Simulation summary

## orthorhombic Dy3O4Br [Cmcm]
DFT-PBE results
remark: 4f moments left out
net spin moment: 0.0 μB per atom